Calculated properties

Ni$_4$Pt$_4$Fe (I4/mmm) / r²SCAN / magnetic moment per atom 0.9 μB/atom